{"compound": "HfZrO4", "space_group": "Pc", "system": "F on O's site next to interstitial H, polar orthorhombic phase, Hf and Zr in alternate (001) planes, charge 0, on the O site with 2 Zr at 2.04 to 2.16 Å and 1 Hf at 2.13 Å, atom: F with 2 Hf at 2.13 to 2.75 Å, 2 Zr at 2.15 to 2.52 Å and 6 O at 2.47 to 2.71 Å, part of the defect", "method": "r2SCAN", "ground-state q_Bader(F) [e]": -0.81}
{"compound": "pristine RuAl (110) facet", "system": "F atom (bonded to Al of the surface) of reacted CF2 (split into CF (on Ru) and F (on Al)), coverage = 1.00/nm2", "method": "r²SCAN on r²SCAN+rVV10 geometries", "remark": "other products may be lower", "Bader atomic charge q(F) in the electronic ground state [e]": -0.83, "atoms-in-molecules (AIM) charge on F with the core vacancy present and its charge counted [e]": -0.10, "Bader electrons gained by the adsorbate upon core-hole creation (overestimates the charge transfer)": 0.35}
{"compound": "bare TiN(100)", "system": "F atom (bonded to Ti of the surface) of reacted HF (split into F (on Ti) and H (on Ti)), coverage 0.86 per nm²", "method": "r²SCAN on r²SCAN+rVV10 geometries", "remark": "other products may be lower", "Bader atomic charge q(F) in the electronic ground state [e]": -0.68, "atoms-in-molecules (AIM) charge on F with the core vacancy present and its charge counted [e]": 0.00, "Bader electrons gained by the adsorbate upon core-hole creation (overestimates the charge transfer)": 0.32}
{"compound": "dried amorphous SiO2 surface with strained, exposed Si and a free OH density of 1.4 nm⁻²", "system": "F atom (in FXe; bonded to Xe; accepting an H bond from O) of reacted XeF2 (split into FXe (on O) and F (on Si)), coverage = 0.69/nm2", "method": "r²SCAN on r²SCAN+rVV10 geometries", "remark": "one small patch, and a learned potential made the glass; the surface is metastable, as it has a lower form; other products may be lower", "Bader atomic charge q(F) in the electronic ground state [e]": -0.64, "atoms-in-molecules (AIM) charge on F with the core vacancy present and its charge counted [e]": 0.02, "Bader electrons gained by the adsorbate upon core-hole creation (overestimates the charge transfer)": 0.35}
{"compound": "HfN", "space_group": "#225", "system": "F at an interstitial site (F_i), lowest-energy site, F coordinated by 4 Hf and 4 N", "method": "r2SCAN", "partial charge on fluorine from Bader analysis [e]": -0.80, "V_Bader(F) [Å^3]": 6.8}
{"compound": "Ru(0001) with 1 ML of H in fcc sites", "system": "F atom (bonded to Ru of the surface; F-surface Ru 2.01 Å) of reacted ClF3 (split into ClF2 (on Ru) and F (on Ru)), coverage = 0.99/nm2", "method": "r²SCAN on r²SCAN+rVV10 geometries", "remark": "other products may be lower", "Bader atomic charge q(F) in the electronic ground state [e]": -0.64, "atoms-in-molecules (AIM) charge on F with the core vacancy present and its charge counted [e]": -0.03, "Bader electrons gained by the adsorbate upon core-hole creation (overestimates the charge transfer)": 0.46}
{"compound": "Ir(111), with a quarter layer of O in fcc hollows (2×2)", "system": "F atom (in C2F3O2; bonded to C; one of 3 alike) of reacted CF3COOH (split into C2F3O2 (on Ir) and H (on O)), coverage 0.98 per nm²", "method": "r²SCAN on r²SCAN+rVV10 geometries", "remark": "other products may be lower", "Bader atomic charge q(F) in the electronic ground state [e]": -0.65, "atoms-in-molecules (AIM) charge on F with the core vacancy present and its charge counted [e]": 0.06, "Bader electrons gained by the adsorbate upon core-hole creation (overestimates the charge transfer)": 0.48}
{"compound": "Ti2N", "space_group": "P42/mnm", "system": "F migration by the interstitial mechanism, at the highest saddle for diffusion in three dimensions, F next to 4 Ti and 3 N", "method": "r2SCAN", "partial charge on fluorine from Bader analysis [e]": -0.82, "V_Bader(F) [Å^3]": 7.9}
{"compound": "hydroxylated α-Al2O3(0001) surface with 15.3 bridging OH groups per nm²", "system": "F atom (bonded to Hf; accepting an H bond from O; one of 3 alike) of intact adsorbed HfF4, coverage = 0.73/nm2", "method": "r²SCAN on r²SCAN+rVV10 geometries", "Bader atomic charge q(F) in the electronic ground state [e]": -0.74, "atoms-in-molecules (AIM) charge on F with the core vacancy present and its charge counted [e]": 0.02, "Bader electrons gained by the adsorbate upon core-hole creation (overestimates the charge transfer)": 0.14, "difference between the highest and lowest initial-state F 1s shifts of like atoms [eV]": 0.11}
{"compound": "gaseous silicon difluoride (SiF2)", "system": "F atom (bonded to Si; one of 2 alike), isolated molecule", "method": "r²SCAN on r²SCAN+rVV10 geometries", "Bader atomic charge q(F) in the electronic ground state [e]": -0.85, "atoms-in-molecules (AIM) charge on F with the core vacancy present and its charge counted [e]": -0.03}
{"compound": "monoclinic HfO2", "space_group": "P21/c", "system": "F on O's site, charge -1, on the O site with 3 Hf at 2.04 to 2.14 Å, atom: F with 3 Hf at 2.16 to 2.26 Å and 6 O at 2.48 to 2.78 Å, part of the defect", "method": "r2SCAN", "ground-state q_Bader(F) [e]": -0.80}
{"compound": "p(2×1)-O/Mo(110) (0.5 ML, threefold hollow)", "system": "F atom (bonded to C, and to Mo of the surface; one of 3 alike) of intact adsorbed hexafluorobutadiene, coverage = 0.89/nm2", "method": "r²SCAN on r²SCAN+rVV10 geometries", "remark": "a bond of the surface opens", "Bader atomic charge q(F) in the electronic ground state [e]": -0.65, "atoms-in-molecules (AIM) charge on F with the core vacancy present and its charge counted [e]": 0.01, "Bader electrons gained by the adsorbate upon core-hole creation (overestimates the charge transfer)": 0.52, "difference between the highest and lowest initial-state F 1s shifts of like atoms [eV]": 0.23}
{"compound": "clean monoclinic ZrO2(-111) surface", "system": "F atom (in F5W; bonded to W; 2.6 Å above the adsorbate-free surface's top heavy atom; one of 2 alike) of reacted WF6 (split into F5W (on O and Zr) and F (on Zr)), coverage = 0.75/nm2", "method": "r²SCAN on r²SCAN+rVV10 geometries", "remark": "other products may be lower", "Bader atomic charge q(F) in the electronic ground state [e]": -0.58, "atoms-in-molecules (AIM) charge on F with the core vacancy present and its charge counted [e]": 0.05, "Bader electrons gained by the adsorbate upon core-hole creation (overestimates the charge transfer)": 0.36, "difference between the highest and lowest initial-state F 1s shifts of like atoms [eV]": 0.37}
{"compound": "rutile GeO2", "space_group": "P42/mnm", "system": "As on Ge's site next to F on O's site, charge 0, atom: F with 2 Ge at 1.90 to 1.94 Å, 1 As at 2.31 Å and 2 O at 2.44 to 2.45 Å, part of the defect", "method": "r2SCAN", "ground-state q_Bader(F) [e]": -0.78}
{"compound": "gaseous trifluoroiodomethane (CF3I)", "system": "F atom (bonded to C; one of 3 alike), isolated molecule", "method": "r²SCAN on r²SCAN+rVV10 geometries", "Bader atomic charge q(F) in the electronic ground state [e]": -0.66, "atoms-in-molecules (AIM) charge on F with the core vacancy present and its charge counted [e]": 0.07}
{"compound": "p(2×2) asymmetric-dimer reconstruction of clean Si(100)", "system": "F atom (bonded to Si of the surface; one of 2 alike) of reacted XeF2 (split into Xe (with no bond to the surface) and 2 × F (on Si)), coverage = 0.85/nm2", "method": "r²SCAN on r²SCAN+rVV10 geometries", "remark": "other products may be lower", "Bader atomic charge q(F) in the electronic ground state [e]": -0.86, "atoms-in-molecules (AIM) charge on F with the core vacancy present and its charge counted [e]": -0.06, "Bader electrons gained by the adsorbate upon core-hole creation (overestimates the charge transfer)": 0.17, "difference between the highest and lowest initial-state F 1s shifts of like atoms [eV]": 0.23}